r²SCAN+U gives Cs₄AgNi₂AuO₈ (space group Cm, monoclinic) an E_f of -1.1 eV per atom.